Computed values

Task: estimate the GGA-PBEsol result for a (100) slab of WTaO4 [Cmmm] (10.5 Å thick film).
Answer: surface energy 1.58 J/m²